Computed values

compound	symmetry	theory	ab-plane hole mass [m0]	hole mass parallel to the c-axis [m0]
BaThSb2	R-3m	r²SCAN+rVV10	0.35	0.65